Computed values

We ran B3LYP-D4/C-PCM with no outer waters on the uncharged aqueous species [Y(HO2)3(H2O)3] (roughly capped square antiprismatic, singlet, ligand bound by 3 O and 3 OH, protonated at coordinated O ×3; ligand, in any protonation state: peroxide) and found that its minimum Y–O_ligand bond length is 2.254 Å, its longest bond length from Y to the ligand's O is 2.271 Å, its shortest bond length from Y to the ligand's OH is 2.447 Å, its longest bond length from Y to the ligand's OH is 2.477 Å, its shortest yttrium–water bond length is 2.429 Å and its maximum Y–O(water) bond length is 2.463 Å.
When [Ru(C2O4)(H2O)4]⁺(aq) (octahedral, doublet, ligand bound by 2 carboxyl O; ligand, in any protonation state: oxalate) is calculated with B3LYP-D4/C-PCM with no outer waters, the bond distance from ruthenium to the nearest carboxyl oxygen of the ligand is 2.002 Å, the length of the longest ruthenium–carboxyl oxygen bond is 2.013 Å, the shortest ruthenium–water bond length is 2.041 Å and the maximum Ru–O(water) bond length is 2.109 Å.
We ran transition-state theory on r2SCAN+rVV10 on MoCl5 adsorbed on a full inhibitor layer of HCOOH (bound by HCOOH + NH2* → CHO2* + NH3; 4.3 per nm²) on amorphous Si3N4 with 4.3×10¹⁴ cm⁻² NH2 and 4.3×10¹⁴ cm⁻² NH (1.16 nm² supercell, gas pressure 10 Pa) (remark: not checked against measurements; one patch of a glass that a learned potential made; the slab has a lower form; with estimated vibrations) and found that its log10(θ) at adsorption-desorption equilibrium for the intact molecule, 400 °C, reactions ignored is -5.4.
When As-doped 2H-WSe2 (P63/mmc, 6.25% of Se sites substituted, 2.0×10²¹ cm⁻³) (ordered uncharged dopants in a bulk layered crystal, r2SCAN+rVV10-optimized lattice of the undoped material, spin-orbit effects ignored) is calculated with HSE06 on r2SCAN+rVV10 geometries (remark: this method missed its lab check), the optical mass m_opt of the pristine host in the rigid-band approximation (RBA) at equivalent hole doping is 0.838 mₑ and the unscreened ħω_p (undoped host, rigid bands, same hole concentration) is 1.82 eV.
When GaN in the NaCl (B1) structure containing 12.5% magnesium and 12.5% silicon on the metal sites (0 GPa, Ga36Mg6Si6N48 quasirandom supercell, single configuration) is calculated with HSE06 on r2SCAN+rVV10 geometries (remark: not checked against measurements), the highest occupied level relative to that of the wurtzite phase, aligned at the anions is -0.19 eV and the conduction band edge position relative to the wurtzite conduction band edge, aligned at the anions is -0.70 eV.
We ran r2SCAN ΔSCF on r2SCAN+rVV10 geometries on a C atom (in C12H13Ru; bonded to H, 2 C and Ru, and to Ru of the surface) of reacted (benzene)(1,3-cyclohexadiene)ruthenium (split into C12H13Ru (on Al and Ru) and H (on Ru)) on clean RuAl(110) (adsorption density 1.00 nm⁻²) (remark: its lab check passed, but had no case like this; other products may be lower) and found that its C 1s BE (vs. E_F, one-point calibration to experiment) is 284.66 eV.
We ran HSE06 on r2SCAN geometries on an In atom (neighbours O at 2.08, 2.08, 2.09, 2.10 and 2.26 Å; nearest metal Ga at 3.29 Å; 6.06 Å from the defect) at an O vacancy holding one H (charge 0; as H on metal; the missing O was bonded to 2 In and 1 Ga; nearest metals Ga at 1.8 Å, In at 2.3 Å, In at 2.6 Å, In at 3.7 Å and In at 3.7 Å) in amorphous In-Ga oxide (In:Ga = 1:1) (remark: a learned potential made the glass; it may ionize in a larger cell; this form is never the stable one in HSE06) and found that its s-channel spin population in the atom's projector augmented-wave sphere is 0.003 electrons, its p contribution to the atom's net spin in its projector augmented-wave (PAW) sphere is 0.001 electrons and its l = 2 spin population in the atom's PAW augmentation sphere is 0.000 electrons.
When gaseous WF3Cl2 (name: dichlorotrifluorotungsten) is calculated with ωB97X-D3(BJ), the distance from the W centre to the nearest ligand F atom is 1.820 Å, the longest W–F distance from the central atom to a ligand is 1.891 Å, the distance from the W centre to the nearest ligand Cl atom is 2.225 Å, the longest W–Cl distance from the central atom to a ligand is 2.293 Å, the angle Cl-W-Cl is 93 deg and the minimum Cl-W-F angle is 91 deg.
When an In atom (bonded to 6 O at 2.07 to 2.23 Å) in amorphous In-Ga oxide (In:Ga = 2:1) (defect-free, quenched sample 2) is calculated with r2SCAN with semicore states (remark: such values missed their lab check, which had only other elements; a learned potential made the glass; the sign means little, as η is near 1), the ¹¹⁵In quadrupolar coupling constant C_Q is 176 MHz.
When the surface reaction CH3CHCHC_ads → CH2CHCHC_ads + H_ads on single-crystal Ir(211) is calculated with optB88-vdW//rev-vdW-DF2 (remark: the same calculation in rev-vdW-DF2 missed its lab check), the barrier height from the adsorbed reactant to the transition state is 0.58 eV.
When a 2-atom copper cluster on the α-cristobalite SiO2(101) surface functionalized with 4.9 Si-CH3 groups/nm² (most stable isomer not lying flat on the surface) is calculated with r2SCAN+rVV10, the closest Cu···Cu contact within the cluster is 2.19 Å, the nearest-neighbor distance to a surface O atom is 2.00 Å, the Q_Bader of the cluster is 0.01 e, the m_s of the cluster (Hirshfeld, net) is 0.0 μ_B and the adhesion energy relative to the free cluster frozen in its supported geometry (positive = bound) is 1.01 eV.
We ran r2SCAN+rVV10 on wurtzite Al0.67Sc0.33N with Ca on 12.5% of the cation sites and compensating vacancies on 4.17% of the N sites (stress-free, one quasi-random Al26Sc16Ca6N46 cell) (remark: linear only in small strains) and found that its longitudinal sound velocity v_33^D is 8.03 km/s.
When a single Na impurity atom in a borosilicate glass of composition four B to 15 Si (in charge state +1, mean value across supercells) is calculated with DD-PBE0 on r2SCAN geometries (remark: not checked against measurements; the glass is a bond-switching model), the effective migration barrier over 10 Å, measured from the lowest site is 0.47 eV.
We ran HISS on an As dangling-bond centre with one As, one Ga and one In neighbour near the interface of Al2O3 and As-terminated In0.5Ga0.5As(001) (1.3 Å into the In0.5Ga0.5As from interface 1, the upper As-terminated (001) face of In0.5Ga0.5As against Al2O3, total charge 0, reaction: As-H + HF → As-F + H2) (remark: one path at one site in one model; an end point may not be fully relaxed; the path dips below its start; not checked against measurements) and found that its ΔE_rxn is 0.33 eV.
We ran PBEsol on rutile TiO2 with 2 Al for Ti and 1 O vacancy in 16 formula units (lowest arrangement found, (110) film at -1% biaxial strain, space group Fmm2, the ideal rutile cell's axes a ≤ b) (remark: not checked against measurements; the rutile cell can't hold a distortion that may lower it; functionals disagree on how polar it is; for one orientation of the dopants; undoped rutile TiO2 comes out much too soft; includes local shifts around the defects) and found that its mean Ti polar displacement along the a axis is 0.016 Å, its average polar displacement of Ti along b is 0.016 Å and its average polar displacement of Ti along c is 0.000 Å.
We ran r2SCAN+rVV10//rev-vdW-DF2 on Al(CH3)3F adsorbed on the Mo(321) surface (remark: the same calculation in rev-vdW-DF2 missed its lab check; a bond is so stretched that an adsorbate may be little more than its pieces) and found that its formation energy ΔE_f with respect to solid aluminum and gaseous CH4, HF and H2 is -1.86 eV.
We ran PBEsol on HSE06 geometries on the germanium–nitrogen complex (Ge_In–N_O) in bixbyite diindium trioxide (Ia-3) (net charge +3, electron spin 1/2, host In site with 6 bonds to O averaging 2.19 Å, symmetry close to C1) and found that its total spin population on the Ge atoms is 0.00 electrons, its total spin population on the In atoms is 0.03 electrons, its total spin population on the N atoms is 0.64 electrons and its total spin population on the O atoms is 0.34 electrons.
When Si3Ge:Al (P-4m2, [Al] = 2.5×10²⁰ cm⁻³, 0.694% of Si sites) (ordered alloy, periodic array of neutral dopants, site beside 2 Si and 2 Ge, at the undoped r2SCAN lattice, site symmetry mm2, no spin-orbit coupling) is calculated with LAK on r2SCAN geometries (remark: the same calculation in HSE06 missed its lab check; another form is close in energy, and other methods may prefer it), the optical effective mass of holes m*_opt is 0.341 mₑ and the ħω_p is 1.01 eV.
We ran LAK on r2SCAN geometries on an O atom (bonded to 1 In and 2 Ga at 1.84 to 2.09 Å) in amorphous InGaZnO4 (cooled at 270 K/ps) (defect-free, quenched sample 5) (remark: such values missed their lab check; a learned potential made the glass) and found that its nuclear quadrupole coupling constant C_Q of ¹⁷O is 5.03 MHz.
When the argon interstitial (Ar_i) in rhombohedral barium metatitanate is calculated with r2SCAN with HSE06 band edges (remark: the carriers may be the host's own; a lower state may be missing; the guest may have taken a host atom's site), the lowest stable charge state is 0.00 e.
When the carbon interstitial (C_i) in baddeleyite (zirconium(IV) oxide) (charge state +4) is calculated with r²SCAN (remark: such values missed their lab check, which had only other elements), the initial-state ΔBE(Zr 3d) vs. defect-free crystal (single atom at r = 2.5 Å from defect center) is 0.86 eV, the initial-state ΔBE(Zr 3d) vs. defect-free crystal (single atom at r = 2.8 Å from defect center) is 0.97 eV and the initial-state ΔBE(Zr 3d) vs. defect-free crystal (single atom at r = 2.9 Å from defect center) is 0.78 eV.
When Ru(CH2CHCH2)(CH2CHCH) adsorbed on the Ru(0001) surface is calculated with rev-vdW-DF2, the shortest bond from adsorbate Ru to surface Ru is 2.35 Å, the shortest C–Ru bond length between adsorbate and surface is 2.13 Å, the shortest H–Ru bond length between adsorbate and surface is 2.02 Å, the C–H bond length in the adsorbate is 1.14 Å, the longest C-C bond length in the adsorbate is 1.47 Å and the longest intra-adsorbate Ru-C bond length is 2.08 Å.
We ran RPBE on Au_5/TiN(111)-Ti (clean surface, Ti-terminated) (putative global minimum, unreacted with the surface) (remark: the same calculation in r2SCAN+rVV10 missed its lab check; the slab's magnetism may be an artefact) and found that its energy per atom relative to the bulk metal is -1.07 eV, its E_bind per atom, free-atom reference (positive = stable) is 3.53 eV and its ΔE of fission into supported clusters of size 3 and 2 is -0.17 eV.
We ran rev-vdW-DF2 on SiH3CH3 adsorbed on Cu(111) (remark: this method missed its lab check) and found that its binding energy to the surface (negative if bound) is -0.39 eV and its formation energy referenced to gas-phase CH4, SiH4 and H2 is -0.15 eV.